Calculated properties

* calcium tungsten oxide (CaWO4) (C2/c), Ti_W, 1 out of 4: DFT-PBEsol net spin magnetisation per cell 2 μB, maximum local spin moment 0.382 μB
* francium copper chloride (FrCuCl3) (C2/c), O_Cl (5-fold site), 1 out of 18: SOGGA net spin magnetisation per cell 5.001 μB, maximum local spin moment 0.504 μB